{"compound": "YNi4Sn", "space_group": "Cmmm", "method": "mBEEF", "density of states within about 0.4 eV of the Fermi level [states/eV per atom]": 0.748}
{"compound": "PdNiIn3", "space_group": "P3m1", "method": "r²SCAN+rVV10", "volume [Å³/atom]": 18.6}
{"compound": "CsNCO", "space_group": "R3m", "method": "vdW-DF2", "lowest optical phonon at the zone centre (negative if imaginary) [cm⁻¹]": 106.3}
{"compound": "Ti3N4", "space_group": "C2/m", "method": "GLLB-SC", "theoretical band gap [eV]": 1.15, "measured": "Ti3N4 (phase not stated): optical gap = 0.93 eV"}
{"compound": "Zr2Ta2C3Si", "space_group": "Imm2", "method": "PBEsol", "volume [Å³/atom]": 13.2}
{"compound": "Rb2HgSe", "space_group": "Fm-3m", "method": "mBEEF", "energy of formation [eV/atom]": -0.89}
{"compound": "Ti2CuAl3", "space_group": "R-3m", "system": "+2.25% isotropic strain within the (11-20) plane", "method": "r²SCAN+D3(BJ)", "volume [Å³/atom]": 15.4}
{"compound": "Na2BiInSe4", "space_group": "P2/m", "method": "HSE12s", "theoretical band gap [eV]": 1.29}
{"compound": "La2PtGa", "space_group": "P4/mmm", "method": "r2SCAN", "energy of formation [eV/atom]": -0.87}
{"compound": "TiP4", "space_group": "C2/m", "method": "vdW-DF3-opt1", "energy of formation [eV/atom]": -0.45}
{"compound": "RbGaSbH", "space_group": "P3m1", "method": "PBEsol", "mean electron mass [m_e]": 0.06}
{"compound": "Rh3AsP", "space_group": "I212121", "system": "+2.4% (100) biaxial strain, out-of-plane dimension fixed", "method": "rev-vdW-DF2", "density of states within about 0.2 eV of the Fermi level [states/eV per atom]": 0.554}